DFT results

[HSE06] Ge, carbon–nitrogen complex (C(Ge)–N(Ge)), at the measured lattice, charge -2, spin 1/2, about C1 symmetry, nucleus: Ge with 4 Ge at 2.46 to 2.52 Å, 5.59 Å from the atom with the most spin (remark: probably depends on the cell's size; the isotropic part lacks core polarization): a_iso(⁷³Ge) = -14.9 MHz, ⁷³Ge anisotropic hf coupling A_aniso (A∥ = A_iso + 2A_aniso) = -1.57 MHz
[PBEsol on HSE06 geometries] rutile GeO2, arsenic incorporated on the germanium sublattice, charge 0, spin 1/2, about D2h symmetry, nucleus: Ge with 6 O at 1.87 to 1.92 Å, 2.9 Å from the atom with the most spin, mean of 2 alike (remark: this charge is never the stable one; the isotropic part lacks core polarization): a_iso(⁷³Ge) = -29.9 MHz, ⁷³Ge anisotropic hf coupling A_aniso (A∥ = A_iso + 2A_aniso) = 0.04 MHz